Simulation summary

crystal  case  theory  remark  result
zinc-blende ZnS  vacant Zn site, net spin 0 μB at charge 0 and 1 μB at charge -1  HISS + one-dimensional multiphonon theory with HSE06 coupling  one charge is never the lowest (negative U); one vibration describes it poorly; from an extrapolated curve; other routes probably dominate; such values missed their lab check badly, and real capture can be far faster  hole capture cross section by direct multiphonon emission at room temperature for the defect in charge state -1 5.3e-21 cm²
cubic Sc₂O₃  F dopant on an O site, net spin 0 μB at charge +1 and 1 μB at charge 0  r2SCAN + one-dimensional multiphonon theory with HSE06 coupling  from an extrapolated curve; other routes probably dominate; such values missed their lab check badly, and real capture can be far faster  electron-capture cross section of the +1 charge state at room temperature, direct multiphonon process 7.9e-19 cm²